First-principles data

Compound; Space group; measured; Theory; Theoretical band gap [eV]
orthorhombic Cu1 K1 S1; #62; -; hybrid DFT (HSE06); 2.9
tetragonal ordered ZnTe0.5S0.5; #122; ZnTe0.5S0.5 (alloy): band gap = 2.36 eV; hybrid DFT (HSE06); 2.6
orthorhombic Ca2 N4 Sr1 U1; #42; -; hybrid DFT (HSE06); 2.6
tetragonal Eu1 Ge1 Na2 S4; #121; -; DFT (r2SCAN); 0.6